- hexagonal Ag2Nb3S5F (#185), carriers: both: HSE06 with spin-orbit coupling where it matters, at 300 K density-of-states mass of the electrons in HSE06 0.91 mₑ, density-of-states mass of the holes in HSE06 0.98 mₑ
- orthorhombic Sb2TeS2 (#62), carriers: electrons: HSE06 with spin-orbit coupling where it matters, at 300 K density-of-states mass of the electrons in HSE06 0.93 mₑ
- trigonal In2SeS2 (#164): HSE06 with spin-orbit coupling where it matters, at 300 K density-of-states mass of the electrons in HSE06 0.60 mₑ
- orthorhombic MnAlSi (#43): HSE06 with spin-orbit coupling where it matters, at 300 K (remark: without spin-orbit coupling) density-of-states mass of the electrons in HSE06 1.05 mₑ